[PBEsol] triclinic ordered MgSi0.5Ge0.5O3 (P1) (remark: doubtful: it relaxed to a cell whose proportions differ from the given one's by over 8%): CBM effective mass = 0.38 mₑ